DFT results

* Si(100)-(2×1), with one H on each dimer atom versus amorphous SiO2 with 4.1 OH per nm², initial uptake of bis(tert-butylimido)bis(dimethylamido)molybdenum with no inhibitor, precursor at 10 Pa: transition-state theory on r2SCAN+rVV10 (no better than guessing on published processes) (remark: this method missed its lab check on sticking probabilities; first steps on ideal surfaces, not a film's selectivity; one patch of a glass that a learned potential made; the limits are for a further step that takes 1 s or no time; the slab has a lower form; this approach missed its lab check on selectivity; uptake on H-terminated Si may be too high; uptake on SiO2 may be too high) lower limit of the log10 uptake rate ratio (H-terminated Si/SiO2) at 150 °C -5.8, lower limit of the log10 uptake rate ratio (H-terminated Si/SiO2) at 250 °C -5.9, lower limit of the log10 uptake rate ratio (H-terminated Si/SiO2) at 350 °C -5.9, upper bound on log₁₀[r_uptake(H-terminated Si)/r_uptake(SiO2)] at T = 150 °C -3.9, upper bound on log₁₀[r_uptake(H-terminated Si)/r_uptake(SiO2)] at T = 250 °C -4.4, upper bound on log₁₀[r_uptake(H-terminated Si)/r_uptake(SiO2)] at T = 350 °C -4.7